DFT results

PET-OMat-S (machine-learned potential) gives Zr replacing La (next to 7 Ga) in La4RhGa3 intermetallic [Pmm2] (1/16 substitution) an energy of substitution of 0.58 eV. vdW-DF-cx predicts that the tantalum niobium selenide Ta3NbSe8 [P-3m1] (remark: doubtful: it includes the strain energy of another functional's geometry) has a mixing energy relative to TaSe2 and NbSe2 in the P-3m1 structure of -0.901 meV/atom. PBEsol gives Au substituting for Zn (4-fold site) in Zn2VO4 [Imma] (1 in 8) (remark: doubtful: the cell isn't fully relaxed) a DOS within ~0.4 eV of EF of 0.231 states/eV per atom, a spin polarization around the Fermi energy of 0.48 %, a total magnetization of the cell of 0.784 μB and a largest atomic spin magnetic moment of 0.199 μB. PET-OMat-S (machine-learned potential) predicts that the (110) facet of MgSc3Zn intermetallic [Cmcm] (9.1 Å thick layer) has a surface energy per unit area of 1.12 J/m^2. r2SCAN gives Pt replacing Cr (12-fold site) in LaCrOSe2 [C2/m] (1/6 substitution) a DOS within ~0.4 eV of EF of 0.151 states/eV per atom, a spin polarization around the Fermi energy of 14.17 %, a total magnetization of the cell of 15.82 μB and a largest atomic spin magnetic moment of 3.143 μB. r2SCAN predicts that the (001) surface of CuWO4 [P21/c] (7.9 Å film) (remark: not the ground state) has a largest atomic spin magnetic moment of 0.683 μB. TM gives Pd replacing Ru (next to 8 Ru and 4 Ti) in TiTaRu6 intermetallic [P4/mmm] (1/24 substitution) a DOS within ~0.4 eV of EF of 1.132 states/eV per atom. r2SCAN predicts that the scandium cobalt chloride Sc7CoCl12 [R-3] has a calculated largest energy gap near the Fermi level of 0.231 eV and a calculated energy separation between the highest filled and lowest empty states of 0.231 eV. rev-vdW-DF2 gives the (100) facet of Ti2WCu4Al intermetallic [P21/m] (11.6 Å thick layer) a calculated energy gap of 0.00 eV. PBEsol gives the (11-20) facet of lanthanum iron silicide LaFe2Si [R-3m] (8.1 Å thick layer) a WF of 3.60 eV. MACE-MPA-0 (machine-learned potential) gives the (001) facet of potassium thallium bromide K2TlBr3 [Immm] (20.9 Å thick layer) a surface energy per unit area of 0.23 J/m^2. PET-OMAD-S (machine-learned potential) gives Cu replacing Zn (site 2 of 3) in Ca2Pt3PdZn4 intermetallic [C222] (1/12 substitution) an energy of substitution of 0.67 eV.